Computed values

DFT (r2SCAN) gives intermetallic FeRh₂Cu (space group P4/mmm) a second-order elastic constant C11 of 270 GPa, a second-order elastic constant C12 of 197 GPa, a second-order elastic constant C13 of 179 GPa, a second-order elastic constant C33 of 244 GPa, a second-order elastic constant C44 of 120 GPa and a second-order elastic constant C66 of 131 GPa.
DFT (r2SCAN) predicts that lanthanum indate (LaInO₃) (space group P2₁/m) has a second-order elastic constant C44 of 61.2 GPa, a second-order elastic constant C55 of 36.6 GPa, a second-order elastic constant C66 of 58.0 GPa, a second-order elastic constant C15 of 33.0 GPa, a second-order elastic constant C25 of 21.2 GPa and a second-order elastic constant C35 of 36.9 GPa.
DFT (r2SCAN) predicts that ZrPd4In3 (space group P4/mmm) has a second-order elastic constant C11 of 208 GPa, a second-order elastic constant C12 of 82.2 GPa, a second-order elastic constant C13 of 124 GPa, a second-order elastic constant C33 of 159 GPa, a second-order elastic constant C44 of 60.6 GPa and a second-order elastic constant C66 of 23.7 GPa.
r2SCAN+rVV10 predicts that SrPaCl6 (space group R-3) has a second-order elastic constant C11 of 28.9 GPa, a second-order elastic constant C12 of 11.3 GPa, a second-order elastic constant C13 of 14.3 GPa, a second-order elastic constant C33 of 26.3 GPa, a second-order elastic constant C44 of 12.4 GPa and a second-order elastic constant C14 of -4.4 GPa.
r2SCAN+rVV10 predicts that lanthanum sesquisulfide (La₂S₃) (space group Pnma) has a second-order elastic constant C44 of 36.9 GPa, a second-order elastic constant C55 of 38.6 GPa and a second-order elastic constant C66 of 42.6 GPa.
r2SCAN+rVV10 predicts that C₁₆H₂₈Mg₃N₂O₂₄ (space group P-1) has a second-order elastic constant C11 of 40.5 GPa, a second-order elastic constant C12 of 20.6 GPa, a second-order elastic constant C13 of 18.8 GPa, a second-order elastic constant C22 of 136 GPa, a second-order elastic constant C23 of 17.7 GPa and a second-order elastic constant C33 of 69.6 GPa.
r2SCAN+rVV10 gives La4AsPTe2 (space group P2/m) a second-order elastic constant C11 of 115 GPa, a second-order elastic constant C12 of 34.8 GPa, a second-order elastic constant C13 of 51.5 GPa, a second-order elastic constant C22 of 115 GPa, a second-order elastic constant C23 of 51.6 GPa and a second-order elastic constant C33 of 99.1 GPa.
DFT (r2SCAN) gives zinc fluoride (ZnF₃) (space group R-3c) a second-order elastic constant C11 of 58.1 GPa, a second-order elastic constant C12 of -0.5 GPa, a second-order elastic constant C13 of 31.5 GPa, a second-order elastic constant C33 of 90.5 GPa, a second-order elastic constant C44 of 44.5 GPa and a second-order elastic constant C14 of -24.1 GPa.
DFT (r2SCAN) gives titanium tantalum carbide (Ti₂Ta₂C₃) (space group C2/m) a second-order elastic constant C44 of 152 GPa, a second-order elastic constant C55 of 105 GPa, a second-order elastic constant C66 of 198 GPa, a second-order elastic constant C15 of 6.8 GPa, a second-order elastic constant C25 of -23.5 GPa and a second-order elastic constant C35 of -4.7 GPa.
DFT (r2SCAN) gives intermetallic Ir₃Pt (space group R-3m) a second-order elastic constant C11 of 617 GPa, a second-order elastic constant C12 of 232 GPa, a second-order elastic constant C13 of 204 GPa, a second-order elastic constant C33 of 607 GPa, a second-order elastic constant C44 of 153 GPa and a second-order elastic constant C14 of 28.5 GPa.
DFT (r2SCAN) gives Ti2MoNi (space group Fm-3m) a second-order elastic constant C11 of 316 GPa, a second-order elastic constant C12 of 111 GPa and a second-order elastic constant C44 of 72.6 GPa.
r2SCAN+rVV10 gives intermetallic La₂InBi (space group Cmcm) a second-order elastic constant C11 of 86.8 GPa, a second-order elastic constant C12 of 29.2 GPa, a second-order elastic constant C13 of 46.2 GPa, a second-order elastic constant C22 of 87.8 GPa, a second-order elastic constant C23 of 21.7 GPa and a second-order elastic constant C33 of 85.2 GPa.
r2SCAN+rVV10 predicts that calcium lanthanum telluride (CaLa₂Te₄) (space group I-42d) has a second-order elastic constant C11 of 98.9 GPa, a second-order elastic constant C12 of 23.0 GPa, a second-order elastic constant C13 of 25.6 GPa, a second-order elastic constant C33 of 90.9 GPa, a second-order elastic constant C44 of 20.6 GPa and a second-order elastic constant C66 of 22.3 GPa.
r2SCAN+rVV10 predicts that Ag2(SO4)F (space group C2) has a second-order elastic constant C44 of 17.0 GPa, a second-order elastic constant C55 of 42.7 GPa, a second-order elastic constant C66 of 19.3 GPa, a second-order elastic constant C15 of -35.1 GPa, a second-order elastic constant C25 of -6.4 GPa and a second-order elastic constant C35 of -21.2 GPa.
DFT (r2SCAN) predicts that thorium technetium silicide (ThTc₂Si₂) (space group I4/mmm) has a second-order elastic constant C11 of 181 GPa, a second-order elastic constant C12 of 167 GPa, a second-order elastic constant C13 of 135 GPa, a second-order elastic constant C33 of 185 GPa, a second-order elastic constant C44 of 53.9 GPa and a second-order elastic constant C66 of 58.1 GPa.
r2SCAN+rVV10 predicts that C₁₄H₁₂ClN₅ (space group P-1) has a second-order elastic constant C45 of -2.7 GPa, a second-order elastic constant C46 of 0.1 GPa and a second-order elastic constant C56 of -0.6 GPa.
DFT (r2SCAN) predicts that intermetallic TiTa₂W₂Mo₄ (space group C2/m) has a second-order elastic constant C46 of 0.3 GPa.
DFT (r2SCAN) predicts that Ca₆Ge₂N (space group Fm-3m) has a second-order elastic constant C11 of 89.5 GPa, a second-order elastic constant C12 of 17.8 GPa and a second-order elastic constant C44 of 38.1 GPa.
DFT (r2SCAN) gives Nb₄InB₂S (space group P-6m2) a second-order elastic constant C11 of 305 GPa, a second-order elastic constant C12 of 82.5 GPa, a second-order elastic constant C13 of 107 GPa, a second-order elastic constant C33 of 285 GPa and a second-order elastic constant C44 of 127 GPa.
DFT (r2SCAN) predicts that Gd3BiO7 (space group Cmcm) has a second-order elastic constant C11 of 239 GPa, a second-order elastic constant C12 of 92.2 GPa, a second-order elastic constant C13 of 104 GPa, a second-order elastic constant C22 of 265 GPa, a second-order elastic constant C23 of 110 GPa and a second-order elastic constant C33 of 264 GPa.
r2SCAN+rVV10 predicts that strontium triarsenide (SrAs₃) (space group C2/m) has a second-order elastic constant C46 of 3.9 GPa.
DFT (r2SCAN) gives AgAlSi₃O₈ (space group P-1) a second-order elastic constant C44 of 31.4 GPa, a second-order elastic constant C55 of 18.5 GPa, a second-order elastic constant C66 of 25.2 GPa, a second-order elastic constant C14 of 11.0 GPa, a second-order elastic constant C15 of 3.7 GPa and a second-order elastic constant C16 of -0.7 GPa.
DFT (r2SCAN) predicts that intermetallic TiMo₄Cr (space group C2/m) has a second-order elastic constant C46 of -16.8 GPa.
r2SCAN+U gives BaCr(PO4)2 (space group P-3) a second-order elastic constant C15 of 3.9 GPa.
DFT (r2SCAN) gives intermetallic LuGa (space group Cmcm) a second-order elastic constant C44 of 53.6 GPa, a second-order elastic constant C55 of 82.2 GPa and a second-order elastic constant C66 of 49.0 GPa.
DFT (r2SCAN) predicts that magnesium cobalt germanide (Mg₂CoGe₂) (space group C2/m) has a second-order elastic constant C46 of 3.0 GPa.
DFT (r2SCAN) predicts that Ti₅C₄O (space group C2/m) has a second-order elastic constant C11 of 509 GPa, a second-order elastic constant C12 of 126 GPa, a second-order elastic constant C13 of 131 GPa, a second-order elastic constant C22 of 525 GPa, a second-order elastic constant C23 of 125 GPa and a second-order elastic constant C33 of 501 GPa.
DFT (r2SCAN) gives La8PdGa2 (space group C2/m) a second-order elastic constant C44 of 24.6 GPa, a second-order elastic constant C55 of 9.9 GPa, a second-order elastic constant C66 of 20.7 GPa, a second-order elastic constant C15 of 1.4 GPa, a second-order elastic constant C25 of -2.7 GPa and a second-order elastic constant C35 of -4.7 GPa.
DFT (r2SCAN) predicts that silver tellurite (Ag₂TeO₃) (space group P2₁/c) has a second-order elastic constant C11 of 57.6 GPa, a second-order elastic constant C12 of 37.0 GPa, a second-order elastic constant C13 of 30.7 GPa, a second-order elastic constant C22 of 43.1 GPa, a second-order elastic constant C23 of 33.7 GPa and a second-order elastic constant C33 of 44.6 GPa.
r2SCAN+U gives MnCrF4 (space group P21/c) a second-order elastic constant C46 of -16.2 GPa.
DFT (r2SCAN) gives MgTiRh4Zn2 (space group P4/mmm) a second-order elastic constant C11 of 304 GPa, a second-order elastic constant C12 of 109 GPa, a second-order elastic constant C13 of 140 GPa, a second-order elastic constant C33 of 252 GPa, a second-order elastic constant C44 of 97.6 GPa and a second-order elastic constant C66 of 65.7 GPa.
DFT (r2SCAN) gives holmium copper tin sulfide (Ho₃CuSnS₇) (space group P6₃) a second-order elastic constant C11 of 118 GPa, a second-order elastic constant C12 of 43.5 GPa, a second-order elastic constant C13 of 49.1 GPa, a second-order elastic constant C33 of 85.2 GPa and a second-order elastic constant C44 of 31.6 GPa.